Simulation summary

- hexagonal V₆MoSe₁₄ (#176): HSE computed band gap 0.85 eV
- tetragonal cadmium oxyorthosilicate (#132): HSE computed band gap 1.61 eV
- trigonal Ni₃Ga₃Sn (#164): r²SCAN computed band gap 0.00 eV
- rhombohedral Sr₂CuSi (#160): r2SCAN+rVV10 computed band gap 0.00 eV
- rhombohedral LiV₆O₇ (#148): HSE computed band gap 0.81 eV
- orthorhombic RbNaTaNCl₄ (#40): HSE computed band gap 2.83 eV
- triclinic LiHf₆Zr₁₀O₂₉N (#1): r²SCAN computed band gap 1.11 eV
- monoclinic K₂InGaSeS₃ (#15): r²SCAN computed band gap 2.45 eV
- monoclinic Nd₄TeSe₅ (#11): HSE (remark: 4f levels left out) computed band gap 0.64 eV
- triclinic praseodymium pyrosilicate (#2): HSE (remark: 4f levels left out) computed band gap 6.36 eV
- BaLu2Se4 (Pnma): r2SCAN+rVV10 computed band gap 1.62 eV
- trigonal BaYHO₂ (#154): r²SCAN computed band gap 4.39 eV
- LuPaO4 (I41/amd): HSE computed band gap 4.29 eV
- hexagonal Nd₃WO₆(BO₃) (#173): HSE (remark: 4f levels left out) computed band gap 4.89 eV
- Ba4Ce3HfO12 (R-3c): HSE computed band gap 4.37 eV
- monoclinic MnW₁₆ReS₃₆ (#6): HSE computed band gap 0.74 eV
- monoclinic CsGaC₉Te₂ (#14): r2SCAN+rVV10 computed band gap 0.00 eV
- orthorhombic LiAl₂O₂N (#36): r2SCAN+rVV10 computed band gap 4.53 eV
- tetragonal BaAc₄P₄S (#87): HSE computed band gap 0.82 eV
- orthorhombic Al₂Si₃₄C₃₅O (#38): HSE computed band gap 2.06 eV
- Sc3RhO6 (R-3): HSE computed band gap 3.85 eV
- monoclinic Na₂HgGeO₄ (#7): DD-RSH-CAM with spin-orbit coupling computed band gap 4.59 eV
- orthorhombic BaBiInS₄ (#62): r2SCAN+rVV10 computed band gap 1.85 eV
- MgZr4O9 (C2/m): HSE computed band gap 5.31 eV
- Mg2Sn5Te8 (P-3m1): GGA-PBEsol computed band gap 0.00 eV
- orthorhombic Sr₂AlO₂N (#62): HSE computed band gap 3.75 eV
- Zn3TeI4 (I-4m2): r2SCAN+rVV10 computed band gap 2.47 eV
- monoclinic magnesium monosulfide (#8): r²SCAN computed band gap 0.90 eV
- cubic AgAsO₃ (#216): HSE computed band gap 1.09 eV
- hexagonal GaAlTe₂ (#186): HSE computed band gap 1.23 eV
- orthorhombic Y₂BiScS₆ (#73): r²SCAN computed band gap 2.34 eV
- NaLiO (Pnma): HSE computed band gap 5.43 eV